ZrTi3N2 (Imma, no. 74), at 8 GPa
functional: PET-OMat-S (machine-learned potential)
lowest Γ-point phonon frequency excluding acoustic modes (imaginary reported as negative): -147.0 cm-1

LaScZn2 (Fm-3m, no. 225)
functional: LDA
remark: doubtful: the average over energy may be far from the value at the Fermi level itself, and can even change the other way
density of states within about 0.2 eV of the Fermi energy: 1.134 states/eV per atom

Zn2Cd3SeS4 (Cm, no. 8)
functional: PET-MAD-S 1.6 (machine-learned potential)
E_form: -0.9 eV per atom

Ta2NbCo6Cu3 (Immm, no. 71)
functional: r2SCAN
polycrystalline longitudinal elastic wave velocity v_l: 5.428 km/s
aggregate shear-wave velocity V_S: 2.547 km/s
θ_D from elastic constants: 371.2 K

Mg2ZrAu4Ge (P4/mmm, no. 123), on the lattice of Mg2ZrRh4Ge
functional: HSE06
theoretical band gap: 0.0 eV

Fe9Ge (C2/m, no. 12)
functional: HSE06
theoretical band gap: 0.0 eV

TiAuZnSn (Pmmm)
functional: HSE06
aggregate shear-wave velocity V_S: 2.227 km/s
θ_D from elastic constants: 285.8 K

CoS (P6_3/mmc, no. 194), on the lattice of TaS
functional: PBEsol+DMFT
maximum PM-phase persistent d-shell moment: 1.393 μB
largest instantaneous d-shell magnetic moment: 1.875 μB
quasiparticle mass renormalization: 3.522

MgGeTe2 (P6_3mc, no. 186)
functional: MVS
theoretical E_g^dir: 2.126 eV

HfTiLi (P4/nmm, no. 129)
functional: PBEsol
remark: without LO-TO splitting
highest phonon wavenumber at q = 0 (without LO–TO splitting): 353 cm-1

TiAgZn (P-6m2, no. 187)
functional: PBEsol
remark: without LO-TO splitting
highest phonon wavenumber at q = 0 (without LO–TO splitting): 211 cm-1

AgBi3O6 (P2/m, no. 10)
functional: r2SCAN
E_form: -1.0 eV per atom

MgHg3SeTe3 (R3m, no. 160)
functional: r2SCAN
ρ: 6.796 g/cm^3
mean nearest-neighbor separation: 2.771 Å
unit-cell parameter a: 4.552 Å
c: 44.44 Å
Hg-site bond length averaged over the 4 nearest neighbours: 2.811 Å

SnPbGe2Te6 (P312, no. 149), +0.5% biaxial strain in the (0001) plane
functional: LDA
lowest Γ-point phonon frequency excluding acoustic modes (imaginary reported as negative): 11.63 cm-1

SiO2 (Ibam, no. 72), -2.4% biaxial strain in the (010) plane
functional: r2SCAN
unit-cell parameter a: 4.733 Å
b-axis lattice constant: 10.87 Å
c: 8.715 Å
ρ: 2.669 g/cm^3
mean nearest-neighbor separation: 1.605 Å
minimum first-shell distance around Si: 1.601 Å
observed: unstrained SiO2 (amorphous, fused quartz glass): density 2.2 g/cm³ (293 K)

zinc-blende BP, +1.5% shear strain between [110] and [001]
functional: SevenNet-0 (machine-learned potential)
lowest Γ-point phonon frequency excluding acoustic modes (imaginary reported as negative): 571.5 cm-1

Cr2Co (Fd-3m), -1% biaxial strain in the (111) plane
functional: r2SCAN
unit-cell parameter a: 6.433 Å
ρ: 8.131 g/cm^3
mean nearest-neighbor separation: 2.395 Å
minimum first-shell distance around Cr: 2.260 Å
maximum first-shell Cr–neighbour separation r_max: 2.289 Å
ε_zz (z normal to the (111) plane): 0.858 %

SiC (P3m1), +3% uniaxial strain along [11-20], other dimensions held
functional: HSE06
theoretical E_g^dir: 3.782 eV
strain energy: 14.60 meV per atom
applied uniaxial stress (σ > 0 for tension): 14.76 GPa
observed: unstrained SiC (cubic, F-43m): smallest direct gap 6.0 eV (300 K)

Fe6Ga2C (P4/mmm, no. 123)
functional: HSE12s
theoretical band gap: 0.0 eV

Al2BAs3 (P3m1, no. 156), -0.5% uniaxial strain along [0001]
functional: LDA
V/N: 19 Å³ per atom

LiAuP2 (Cm, no. 8)
functional: PBEsol+D3(BJ)
remark: doubtful: this method may have relaxed the cell to another structure than the given one
E_form: -0.3 eV per atom

Sc4Au3In (R-3m, no. 166), at 1.5 GPa
functional: LDA+SOC
density of states within about 0.2 eV of the Fermi energy: 0.840 states/eV per atom

Pb2GeO4 (P1, no. 1)
functional: LDA
E_form: -1.4 eV per atom

SrCu2Ge2 (I4/mmm, no. 139)
functional: PBEsol
density of states within about 0.2 eV of the Fermi energy: 0.315 states/eV per atom
isotropically averaged Drude plasma energy: 5.871 eV
ab-plane unscreened plasma frequency: 5.315 eV
ħω_p,c: 6.850 eV
ρ_0λ averaged over transport directions: 12.60 10⁻¹⁶ Ω m²
ρ_0λ within the basal plane: 14.56 10⁻¹⁶ Ω m²